Computed values

compound; space group; system; theory; result
dugganite-type V2Zn3Pb3TeO14; -; gap: HSE06, wavelength: 589, thickness: 500; r²SCAN with independent particles and HSE06's gap; "polarization-dependent absorption edge shift 0.00 eV; linear absorption coefficient at a wavelength of 589 nm 0.00 per μm; maximum theoretical power conversion efficiency (PCE) of a solar absorber layer 500 nm thick 0.0 %; electronic contribution to the relative permittivity at the independent-particle level 4.08; Abbe number 26.3"
rhombohedral YLi3S3; R-3; gap: G0W0, wavelength: 193, thickness: 500; r²SCAN with independent particles and G0W0's gap; "polarization-dependent absorption edge shift 0.11 eV; linear absorption coefficient at a wavelength of 193 nm 57.97 per μm; maximum theoretical power conversion efficiency (PCE) of a solar absorber layer 500 nm thick 0.0 %; electronic contribution to the relative permittivity at the independent-particle level 4.10; Abbe number 25.9"